alpha-V2O5 [Pmmn], (010) surface, 11.6 Å film / GGA-PBE (remark: doubtful: it includes the strain energy of another functional's geometry) / E_surf: 0.46 J/m2
antimony telluride (Sb2Te3) [R-3m], 2D form, 2 layers / PBEsol+D3(BJ) / ionization potential (IP): 4.74 eV
Si2GeC [P-4m2] / LDA / average DOS within approximately ±0.4 eV of the Fermi level: 0.179 states/eV per atom
Sn2PtSSe5 [Cm] / r²SCAN / theoretical bandgap energy: 1.15 eV
BiSbTa2Se8, sheet / r²SCAN / work function Φ: 5.63 eV
ordered Hf0.5Zr0.5As [P-6m2], P at the As position (next to 6 Zr), 1 in 16 / GGA-PBE / average DOS within approximately ±0.4 eV of the Fermi level: 0.345 states/eV per atom
MgNa4Te2Cl2 [I4/mmm] / LDA / bulk elastic modulus: 33 GPa
NiAs-type NiTe [P63/mmc], neutral H interstitial, 32-atom cell, Ni-rich / r²SCAN (remark: doubtful: it includes the strain energy of another functional's geometry) / E_form: 1.16 eV
Zn2SrBaO2S2(010) [Amm2], 7.7 Å film / PET-OMat-S (machine-learned potential) / E_surf: 0.62 J/m2
Bi2ZnCdK2(11-20) [P-6m2], 9.6 Å film / PBE+D4 / electron affinity (EA): 3.18 eV
Ta2O5 [Pmmn], Hf substituting for Ta, 25% Hf / r²SCAN / theoretical width of the largest electronic gap close to EF: 2.123 eV / theoretical ε(lowest unoccupied) − ε(highest occupied): 0.000 eV; vs experiment: undoped Ta2O5 (phase not stated): band gap 4.2 eV (300 K)
Pt3SeS5 [P3m1], neutral S antisite on the Se site, 36-atom cell, from the pure elements / PET-OMAD-S (machine-learned potential) (remark: doubtful: it includes the strain energy of another functional's geometry) / E_form: -0.11 eV